compound; case; method; remark; minimum Si–N bond length [Å]; largest bond length d(Si–N) [Å]; Si–Ru bond length to the adsorbate [Å]
pristine β-Si3N4(0001); "surface Si atom (bonded to 3 N, and to Ru of the adsorbate; 0.2 Å below the adsorbate-free surface's top heavy atom) beside intact adsorbed RuCp2, coverage 0.67 per nm²"; r2SCAN+rVV10; "the surface is metastable, as it has a lower form; partly dissociated, with a bond stretched by over 18%"; 1.72; 1.84; 2.36